First-principles data

AgCu2AlS4 (I-42m); DFT-LDA; D(E) averaged from about 0.2 eV below to about 0.2 eV above E_F 0.731 states/eV per atom
TlCu2Bi (Pmmn); r2SCAN+SOC; D(E) averaged from about 0.2 eV below to about 0.2 eV above E_F 0.370 states/eV per atom
RuCuGa2 (P4/mmm); HSEsol+SOC; D(E) averaged from about 0.2 eV below to about 0.2 eV above E_F 0.317 states/eV per atom; mean Fermi velocity ⟨v_F⟩ 7.759 10⁵ m/s
NiBiTe (Pmn21); PBEsol+SOC; D(E) averaged from about 0.2 eV below to about 0.2 eV above E_F 0.620 states/eV per atom
BaAg2Sn2 (I4/mmm), +1.5% biaxial strain in the (100) plane; HISS; D(E) averaged from about 0.2 eV below to about 0.2 eV above E_F 0.335 states/eV per atom; strain energy 3.876 meV/atom; mean in-plane stress (negative in compression) 1.491 GPa
Ge3STe5 (P3m1); rVV10 (remark: doubtful); D(E) averaged from about 0.2 eV below to about 0.2 eV above E_F 0.476 states/eV per atom
rhombohedral Sb, +1.12% shear, axes [1-100] and [0001]; TASK; D(E) averaged from about 0.2 eV below to about 0.2 eV above E_F 0.033 states/eV per atom
CoAuSn4 (P4/mmm); mBEEF; D(E) averaged from about 0.2 eV below to about 0.2 eV above E_F 0.419 states/eV per atom
FeNi4 (Immm), +3% equibiaxial strain in (100), other strain components zero; AM05; D(E) averaged from about 0.2 eV below to about 0.2 eV above E_F 1.288 states/eV per atom; spin polarization ratio near the Fermi energy -73.81 %; largest local spin magnetic moment μ_spin 2.773 μB
NiTi martensite, under uniaxial strain of +2% in the [100] direction, other dimensions fixed; GGA-PBEsol; D(E) averaged from about 0.2 eV below to about 0.2 eV above E_F 0.727 states/eV per atom; mean Fermi velocity ⟨v_F⟩ 2.113 10⁵ m/s; strain energy 3.568 meV/atom; uniaxial stress (+ tensile, − compressive) 3.899 GPa
ZrNi4Ag (F-43m), biaxial ε_∥ = +2.4%, (001) plane; GGA-PBEsol; D(E) averaged from about 0.2 eV below to about 0.2 eV above E_F 0.715 states/eV per atom; ħω_p (directional average) 3.474 eV; unscreened plasma energy in the basal plane 3.412 eV; intraband plasma frequency ω_p (E ∥ c) 3.595 eV; mean ρ_0 × λ over crystal directions 12.56 10⁻¹⁶ Ω m²; resistivity–mean free path product in the basal plane 12.94 10⁻¹⁶ Ω m²
PbSi3Ge4 (R3m), -2.25% equibiaxial strain in (0001), other strain components zero; GGA-PBEsol; D(E) averaged from about 0.2 eV below to about 0.2 eV above E_F 0.186 states/eV per atom; strain energy 12.41 meV/atom; mean in-plane stress (negative in compression) -3.841 GPa